DFT results

## GaAl2C (P63/mmc), (10-10) surface, 7.9 Å film
HSE results
remark: doubtful
work function: 4.21 eV

## HfSn4S9Se (Cm)
SG4 results
remark: doubtful: it includes the strain energy of another functional's geometry
formation energy: -0.61 eV per atom

## Pt2PdTe3Se3 (P31m)
PET-OMat-S (machine-learned potential) results
remark: doubtful: it includes the strain energy of another functional's geometry
formation energy: -0.37 eV per atom

## NbRhAl2 (Cmmm)
PET-OMat-S (machine-learned potential) results
volume: 15.2 Å³ per atom

## V2GaC (P63/mmc), (11-20) surface, 7.3 Å film
r²SCAN+SOC results
work function: 3.79 eV

## SrB2C2(100) (P4/mbm), 8.1 Å film
GGA-PBEsol results
ionization potential: 4.25 eV

## CuIn4AlO8 (F-43m), neutral In vacancy, 28-atom cell, from the pure elements
GGA-PBEsol results
formation energy: 3.34 eV

## Pt3Cu (R-3m), (11-20) surface, 5.4 Å film
r²SCAN results
density of states within about 0.2 eV of the Fermi level: 1.474 states/eV per atom